First-principles data

According to DFT-PBE, the (010) surface of beta-ZrSi (14.8 Å thick film) has a density of electronic states g(E) within roughly 0.2 eV on either side of the Fermi level of 0.704 states/eV per atom.

At the DFT-PBEsol level, the (001) surface of FeSi-type MnSi (4.5 Å thick film) shows a density of electronic states g(E) within roughly 0.2 eV on either side of the Fermi level of 0.657 states/eV per atom, a spin polarization near the Fermi level of -21.14 % and a maximum local spin moment of 2.829 μB.

At the DFT-PBE level, RhCo (R-3m) shows a density of electronic states g(E) within roughly 0.2 eV on either side of the Fermi level of 1.494 states/eV per atom, a mean carrier speed at the Fermi energy of 3.481 10⁵ m/s, a spin polarization near the Fermi level of -31.13 % and a maximum local spin moment of 1.864 μB.

According to DFT-PBE, the (001) surface of rocksalt TiC (4.3 Å thick film) has a density of electronic states g(E) within roughly 0.2 eV on either side of the Fermi level of 0.208 states/eV per atom.

According to DFT (r2SCAN), the (100) surface of Si3C2Ge (Imm2) (4.8 Å film) has a density of electronic states g(E) within roughly 0.2 eV on either side of the Fermi level of 0.459 states/eV per atom.

According to DFT-PBEsol, the (001) surface of RuCo4 (C2/m) (10.5 Å thick film) has a density of electronic states g(E) within roughly 0.2 eV on either side of the Fermi level of 1.499 states/eV per atom, a spin polarization near the Fermi level of -27.40 % and a maximum local spin moment of 1.645 μB.

According to PBE+D4, BaCa5 (C2/m) has a density of electronic states g(E) within roughly 0.2 eV on either side of the Fermi level of 1.205 states/eV per atom.

At the DFT (r2SCAN) level, CoPt2Ni (Pmmm) shows a density of electronic states g(E) within roughly 0.2 eV on either side of the Fermi level of 0.964 states/eV per atom, a mean carrier speed at the Fermi energy of 3.413 10⁵ m/s, a spin polarization near the Fermi level of -66.03 % and a maximum local spin moment of 2.210 μB.

According to DFT-PBE, the (10-11) surface of NaIn2 (P6/mmm) (13.8 Å film) has a density of electronic states g(E) within roughly 0.2 eV on either side of the Fermi level of 0.453 states/eV per atom.

According to rev-vdW-DF2, a two-dimensional crystal of CoPI (Pca2_1) (2L) has a density of electronic states g(E) within roughly 0.2 eV on either side of the Fermi level of 0.612 states/eV per atom.

According to vdW-DF2, SeS (P4/mmm) has a density of electronic states g(E) within roughly 0.2 eV on either side of the Fermi level of 0.481 states/eV per atom and a mean carrier speed at the Fermi energy of 14.35 10⁵ m/s.

According to AM05, TiMoN2 (P-3m1) (remark: doubtful) has a density of electronic states g(E) within roughly 0.2 eV on either side of the Fermi level of 0.261 states/eV per atom and a mean carrier speed at the Fermi energy of 3.544 10⁵ m/s.

According to PW91, the (0001) surface of α-Ti (13.8 Å thick film) has a density of electronic states g(E) within roughly 0.2 eV on either side of the Fermi level of 1.438 states/eV per atom.

According to DFT-PBE, the (100) surface of D022 VAl3 (I4/mmm) (9.4 Å thick film) has a density of electronic states g(E) within roughly 0.2 eV on either side of the Fermi level of 0.643 states/eV per atom.

At the DFT-PBEsol level, the (110) surface of TiHfCN (P4/mmm) (8.9 Å film) shows a density of electronic states g(E) within roughly 0.2 eV on either side of the Fermi level of 0.256 states/eV per atom.

At the DFT (LDA) level, the (110) surface of Ti2PtZn (P4mm) (6.8 Å thick film) shows a density of electronic states g(E) within roughly 0.2 eV on either side of the Fermi level of 1.141 states/eV per atom.

According to DFT-PBE, a film, in (101) orientation, of MnGa (parent-cubic {111} orientation, thickness of about 9 Å, with replacement of the outermost gallium by tin) has a density of electronic states g(E) within roughly 0.2 eV on either side of the Fermi level of 0.626 states/eV per atom, a spin polarization near the Fermi level of -15.53 % and a maximum local spin moment of 2.610 μB.

According to PBE+D3(BJ), a two-dimensional crystal of CuSnO2 (P4mm) (3L) (remark: doubtful) has a density of electronic states g(E) within roughly 0.2 eV on either side of the Fermi level of 0.381 states/eV per atom.

According to DFT (r2SCAN), a film, in (001) orientation, of NiSi (around 14 angstroms thick, outermost nickel swapped out for cobalt) has a density of electronic states g(E) within roughly 0.2 eV on either side of the Fermi level of 0.273 states/eV per atom.

According to DFT (r2SCAN), the (110) surface of ZrTi3VN5 (I4mm) (6.5 Å thick film) has a density of electronic states g(E) within roughly 0.2 eV on either side of the Fermi level of 0.343 states/eV per atom and a maximum local spin moment of 1.369 μB.

According to r2SCAN+rVV10, the (111) surface of AcH2 (Fm-3m) (13.5 Å thick film) has a density of electronic states g(E) within roughly 0.2 eV on either side of the Fermi level of 0.306 states/eV per atom.

According to optB86b-vdW, the (001) surface of LaGa2 (Imma) (4.2 Å thick film) has a density of electronic states g(E) within roughly 0.2 eV on either side of the Fermi level of 1.135 states/eV per atom.

According to DFT-PBEsol, the (10-10) surface of Ti2CO (R-3m) (3.5 Å thick film) has a density of electronic states g(E) within roughly 0.2 eV on either side of the Fermi level of 0.641 states/eV per atom.

At the WC+SOC level, the (001) surface of rocksalt HfC (9.3 Å thick film) shows a density of electronic states g(E) within roughly 0.2 eV on either side of the Fermi level of 0.179 states/eV per atom.